Simulation summary

Within GGA-PBEsol, IrCu2Al3 intermetallic (space group Fmm2) (at 6 GPa) is found to have a computed band gap of 0.0 eV.